Calculated properties

HSE06 at r2SCAN's lattice run on HfZrO4 in Pc, Al on Zr's site, polar orthorhombic phase, Hf and Zr in alternate (001) planes, charge -1, C1 symmetry finished: mean distance from Al to 3 O neighbours (for the defect's Al, 96-site cell, one k-point) = 1.935 Å
r2SCAN run on tetragonal HfSiO4 (hafnium(IV) silicate) in I4_1/amd, No. 141, Vac_O–Al_Si, defect charge 0, Cs point symmetry finished: mean distance from Al to 3 O neighbours (for the defect's Al) = 1.720 Å, net spin moment = 1 μB